* TaKN2 [I-42d, No. 122]: r²SCAN formation enthalpy -1.11 eV/atom
* NaAuI2 [R-3m]: r2SCAN shifted to the HSE06 gap + SOC n_∞ 1.91, ion-clamped dielectric constant 3.67, refractive index at 589 nm 1.98, double refraction at long wavelengths 0.391, optical birefringence at 589 nm 0.446, V_d 20
* MnSnVCl6 [P-31c]: r2SCAN+U+rVV10 energy above hull (E_hull) 29 meV atom⁻¹, ρ_calc 3.30 g/cm³, formation energy per atom including spin-orbit coupling -1.434 eV/atom
* Sm4Mg7Ge6 [C2/m]: r²SCAN density of states at the Fermi level 0.41 per eV per atom
* Fr3P2 [C2/c, No. 15]: r2SCAN+rVV10 mean net atomic charge of Fr from Bader analysis 0.68 e, mean net atomic charge of P from Bader analysis -1.02 e
* CrZrO4 [P1]: r2SCAN+U CBM effective mass 14.00 m_e
* Ho2(CO3)(OH)4 [P21/c, No. 14]: r2SCAN+rVV10 shifted to the HSE06 gap n_∞ 1.69, ion-clamped dielectric constant 2.84, refractive index at 589 nm 1.70, double refraction at long wavelengths 0.086, optical birefringence at 589 nm 0.089, V_d 66
* C13H10N2O4 [P-1]: r2SCAN+rVV10 average volume per atom 9.3 Å^3/atom
* C10H10Cl2N2O [P-1, No. 2]: r2SCAN+rVV10 V_zz at the O nucleus -13.9 ×10²¹ V/m², O-site field-gradient asymmetry parameter 0.37, O quadrupolar coupling magnitude 8.62 MHz, O NQR frequency ν_NQR (highest line) 2.52 MHz
* gadolinium pyrosilicate (Gd2Si2O7) [P21/c, No. 14]: r2SCAN shifted to the HSE06 gap n_∞ 1.80, ion-clamped dielectric constant 3.22, refractive index at 589 nm 1.81, double refraction at long wavelengths 0.021, optical birefringence at 589 nm 0.021, V_d 69
* Ag2Mg3Y2 [C2/m, No. 12]: r²SCAN (remark: metallic, and in good metals electrons carry most of the heat) Pugh ratio (K/G) 2.22, v_l 4.40 km s⁻¹, speed of sound (transverse waves) 2.33 km s⁻¹, average acoustic velocity 2.61 km s⁻¹, Debye temperature 272 K, theoretical minimum κ_L 0.62 W/m-K
* In4Bi2S9 [P21/m, No. 11]: r2SCAN+rVV10 CBM effective mass 0.41 m_e
* YBa2NaTe4 [P2/m, No. 10]: r2SCAN shifted to the HSE06 gap + SOC calculated offset of the absorption onset above the band gap 0.94 eV, direct absorption edge (α = 10 μm⁻¹) 2.51 eV, linear absorption coefficient (direct transitions, 589 nm) 0.56 per μm, photovoltaic efficiency limit of a 0.5 μm film from direct optical transitions 11.3 %
* Ni2MnCr [I-4m2, No. 119]: r²SCAN unscreened Drude plasma energy 3.73 eV, unscreened plasma energy (minimum over polarisation directions) 3.38 eV, lowest volume plasmon energy E_p 12.34 eV, solar absorptance α_s (opaque) 41 %, VLT (10 nm film) 14 %, width of the photon-energy range with hyperbolic dispersion 0.00 eV
* C18H26N2O10P2 [P-1, No. 2]: r2SCAN+rVV10 density-of-states mass of conduction electrons 3.2 m_e, N_c at 300 K 1.4e+20 per cm³, CB1–CB2 separation 0.36 eV, valence-band hole effective mass 8.5 m_e, density of states effective mass of holes 10 m_e, effective DOS N_v (T = 300 K) 8.5e+20 per cm³
* InY3S6 [Pnnm, No. 58]: r²SCAN CBM effective mass 0.59 m_e